{"formula": "B2Ir3Pa", "sg": "P6/mmm", "xc": "r²SCAN", "volume per atom [Å3/atom]": 13.6}
{"formula": "Na4O7V2", "sg": "C2", "xc": "r²SCAN", "total magnetic moment per atom [μ_B/atom]": 0.00}
{"formula": "MgRhF6", "sg": "R-3", "xc": "r²SCAN", "remark": "the magnetic order is undecided", "largest atomic magnetic moment [μB]": 0.58, "magnetic polarization J [T]": 0.12, "FM stabilisation energy against the most favourable competing order [meV per magnetic atom]": 0.0}
{"formula": "C3Ga2Hf4", "sg": "P-3m1", "xc": "r²SCAN", "formation energy from the elements [eV/atom]": -0.80}
{"formula": "HLaRh", "sg": "Cmcm", "xc": "r2SCAN+rVV10", "volume per atom [Å3/atom]": 16.4}
{"formula": "0.7 µm Al3InAs4 film with a doping density of 1 × 10^15 cm^-3", "xc": "VASP (PBE)", "voltage at breakdown [V]": 30.7, "log10 of the tunneling current at the breakdown voltage [A/cm²]": -10.6, "electron ionization threshold energy [eV]": 2.66, "electron drift velocity vn at electrical breakdown [10⁷ cm/s]": 0.582, "field for a hole ionization rate of 10⁴ cm⁻¹ [MV/cm]": 0.480}
{"formula": "Nb3Rh17", "sg": "R-3m", "xc": "GGA-PBE", "formation energy from the elements [eV/atom]": -0.30}
{"formula": "AsClO3Pb", "sg": "P-3", "xc": "a calculation of effective masses (r2SCAN on HSE06+D3's structure, without spin-orbit coupling)", "effective hole mass mh* along the direction of smallest mass [m_0]": 0.71, "mh* along the heaviest direction [m_0]": 1.08, "splitting between the top two valence bands at the VBM [eV]": 0.87, "smallest vertical gap to the next band up among states near the conduction band edge [eV]": 1.56, "minimum VB1–VB2 splitting over states near the VBM [eV]": 0.57}
{"formula": "BaSrGe2", "sg": "Pmmn", "xc": "GGA-PBE", "total magnetic moment per atom [μ_B/atom]": 0.00}
{"formula": "K2NiF4-type F4K2Zn", "xc": "HSE", "calculated min. direct gap [eV]": 8.13}
{"formula": "rock-salt LaP", "sg": "Fm-3m", "xc": "GGA-PBE", "ρ_calc [g/cm^3]": 5.09, "decomposition energy (negative if stable) [meV/atom]": -305, "cohesive energy per atom [eV/atom]": 5.45, "total DOS at the Fermi energy [per eV per atom]": 0.05, "lab value": "density 5.22 g/cm³, cohesive energy 1050 kJ/mol (heats of formation)"}
{"formula": "Si:Al ([Al] = 2×10¹³ cm⁻³, strain ε = +0.4%)", "xc": "effective-mass theory with HSE06 parameters and dopant level", "remark": "the next with an even envelope", "energy splitting to the next level [meV]": 29.3}
{"formula": "Dy2MoO8Si", "sg": "I-4m2", "xc": "r²SCAN", "ρ_calc [g/cm^3]": 6.06, "decomposition energy (negative if stable) [meV/atom]": 36}
{"formula": "annealed Ga-doped Si (Ga content 10^19.15 cm⁻³, growth temperature 700 °C, hydrogen pressure during growth 10^−3.5 bar, annealing temperature 400 °C)", "xc": "Our DFT code (r2SCAN)", "log₁₀ of the valence-band hole concentration in cm⁻³": 19.15, "log10 dopant solubility [cm^-3]": 19.67, "supersaturation expressed as a chemical potential difference [eV]": -0.185}
{"formula": "MAX-phase Hf2NSn(10-11) slab", "xc": "r²SCAN", "γ_surf [J/m^2]": 1.35}
{"formula": "Ti2InB2", "sg": "P-6m2", "xc": "GGA-PBE", "volume per atom [Å3/atom]": 13.1}
{"formula": "Si: silicon with 1 Al, 1 Si and 1 H added, in charge state +2, structure 360b6c", "xc": "Our DFT code (PBEsol)", "energy change from the start [eV]": 0.26}
{"formula": "AcBrS", "sg": "P6_3mc", "xc": "r²SCAN", "formation energy from the elements [eV/atom]": -2.46}
{"formula": "GaSb grown in a hydrogen ambient (10^−0.5 bar, 700 °C, anion share 0.9) with Be at a doping level of 10^19.75 cm⁻³ and given a post-growth anneal at 550 °C", "xc": "VASP (PBEsol with hybrid band edges)", "log₁₀ of the valence-band hole concentration in cm⁻³": 19.75, "base-10 logarithm of the compensating charge per cubic centimeter": 16.89, "log10 dopant solubility [cm^-3]": 20.09, "supersaturation expressed as a chemical potential difference [eV]": -0.170}
{"formula": "La3InBr3", "sg": "Pm-3m", "xc": "r2SCAN+rVV10", "ρ_calc [g/cm^3]": 5.30, "cohesive energy per atom [eV/atom]": 4.37, "total DOS at the Fermi energy [per eV per atom]": 0.24}
{"formula": "GaHSiYb", "sg": "P3m1", "xc": "r²SCAN", "volume per atom [Å3/atom]": 15.9}
{"formula": "CsRu2P2", "sg": "P4/mmm", "xc": "r2SCAN+rVV10", "volume per atom [Å3/atom]": 21.8}
{"formula": "rhombohedral LaAlO3", "sg": "R-3c", "case": "(11-20) surface, against: InP", "xc": "band alignment (HSE06, as a correction to r2SCAN)", "ΔEc relative to InP (HSE06) [eV]": 2.04, "hole barrier height Φh from InP (HSE06) [eV]": 1.92, "HSE06 min(CBO, VBO) vs. InP [eV]": 1.92}
{"formula": "NO4PSr3", "sg": "Fmm2", "case": "compare: mixture", "xc": "GGA-PBEsol", "PBEsol equilibrium volume [Å3/atom]": 14.01, "E_f (PBEsol) [eV/atom]": -2.538}
{"formula": "pararammelsbergite (As2Ni)", "case": "(0 0 1) surface", "xc": "RPBE", "DFT (RPBE) adsorption energy for H* [eV]": 0.27}
{"formula": "Ba2O7V2", "sg": "P-1", "case": "H_i center", "xc": "the study of a defect in HSE06 (on r2SCAN's structures)", "deepest defect level from the nearest band edge (HSE06) [eV]": 1.74, "depth of the hydrogen interstitial donor level below the conduction band edge, from HSE06 [eV]": 1.74}
{"formula": "AlO3Y", "sg": "Imma", "xc": "TASK", "calculated min. direct gap minus Eg (TASK mGGA) [eV]": 0.00}
{"formula": "cubic perovskite F3MgRb", "xc": "r²SCAN", "EST(h⁺) [eV]": 1.31, "self-trapped hole level depth [eV]": 4.02}
{"formula": "GaAlS3", "sg": "R-3m", "xc": "an optimally tuned hybrid with spin-orbit coupling", "calculated bandgap energy [eV]": 3.33}
{"formula": "Y3Si5–Si junction with doping density N = 2.05 × 10²⁰ cm⁻³", "xc": "Our DFT code (PBE)", "electron SBH [eV]": 0.0499, "work per unit area to separate the interface into two free surfaces [J/m^2]": 2.64, "Fermi level depth in the slab's bands [eV]": 0.00, "log10 of ρc for the n-type contact [Ω cm²]": -9.22}
{"formula": "zb-SiC layer (thickness d = 20 µm, doping N = 4 × 10¹⁵ cm⁻³)", "xc": "PBE bands corrected to HSE06 with PBE electron-phonon scattering, in energy-diffusion and device equations", "voltage at breakdown [V]": 963, "maximum electric field at breakdown [MV/cm]": 1.16}
{"formula": "BCLaNi", "sg": "P4/nmm", "xc": "r²SCAN", "ρ_calc [g/cm^3]": 6.60, "decomposition energy (negative if stable) [meV/atom]": 58, "cohesive energy per atom [eV/atom]": 5.98, "total DOS at the Fermi energy [per eV per atom]": 0.23}